Q: What does r2SCAN+rVV10 give for the cesium copper hafnium selenide CsCuHfSe3 (P21/m, #11)?
A: The formation energy from the elements is -1.31 eV/atom.

Q: What does r²SCAN give for the lead zirconium oxide Pb2Zr2O7 (Imma, #74) (no spin)?
A: The formation energy from the elements is -2.38 eV/atom.

Task: estimate the r²SCAN result for the hafnium niobium carbide Hf3Nb6C8 (P-31m, #162).
Answer: formation energy from the elements -0.85 eV/atom

Q: What does r²SCAN give for the strontium zinc silicide SrZnSi (P63/mmc, #194)?
A: The formation energy from the elements is -0.52 eV/atom.

Q: What does r2SCAN+rVV10 give for Cu2NS4 (C2/m, #12)?
A: The formation energy from the elements is -0.13 eV/atom.

Task: estimate the r2SCAN+rVV10 result for Co9S8 (nonacobalt octasulfide) (Fm-3m, #225).
Answer: formation energy from the elements -0.45 eV/atom
In experiments on it, the formation enthalpy is -192 kcal/mol (298 K).

Q: What does r2SCANh give for Al8C3N4 (Cm)?
A: The formation energy from the elements is -0.94 eV/atom.

Task: estimate the r2SCAN+rVV10 result for La2Bi4O8Te (P4/mmm, #123).
Answer: formation energy from the elements -2.05 eV/atom

Task: estimate the r2SCAN+D4 result for HfMo6S14Br6Cl6 (R-3m, #166).
Answer: formation energy from the elements -0.94 eV/atom

Task: estimate the r²SCAN result for the yttrium aluminum nitride Y2Al25N27 (Imm2, #44).
Answer: formation energy from the elements -1.54 eV/atom

Q: What does r2SCAN+rVV10 give for B4As3S4 (P-3, #147)?
A: The formation energy from the elements is -0.35 eV/atom.

Task: estimate the r2SCAN+U result for the iron titanium oxide Fe8TiO14 (R3, #146).
Answer: formation energy from the elements -1.89 eV/atom

Q: What does HSEsol give for Mg15AlTe8Se8 (Cm)?
A: The formation energy from the elements is -1.12 eV/atom.

Task: estimate the r²SCAN result for Cd7(BO3)4 (P21/c, #14).
Answer: formation energy from the elements -1.81 eV/atom

Task: estimate the r²SCAN result for Hf3O5F2 (P-1, #2).
Answer: formation energy from the elements -3.82 eV/atom

Task: estimate the r²SCAN result for Al2Si34C35O (Fmm2, #42).
Answer: formation energy from the elements -0.34 eV/atom